Simulation summary

CaAg4P2 (Cmmm), +0.8% biaxial strain in the (001) plane by PET-MAD-S 1.6 (machine-learned potential) → lowest optical-branch frequency at the BZ center (negative for an imaginary mode) 63.54 cm^-1
2H-YCuO2 (P6_3/mmc, No. 194), biaxially strained by -0.5% in the (0001) plane by TM → average volume per atom 15 Å³/atom
tetragonal ZrCl4 (I-42m, No. 121), pressure: 8 GPa by HSE06+D3 → lowest optical-branch frequency at the BZ center (negative for an imaginary mode) 82.59 cm^-1
monoclinic Na3Ag2AuF6 (C2/m, No. 12), (001) biaxial strain, ε∥ = +1.6%, ε⊥ = 0 by r²SCAN → mean distance to the closest neighbouring atom 2.098 angstrom, shortest Ag–neighbor distance in the first coordination shell 2.078 angstrom, longest Ag–X distance (X = first-shell neighbor) 2.078 angstrom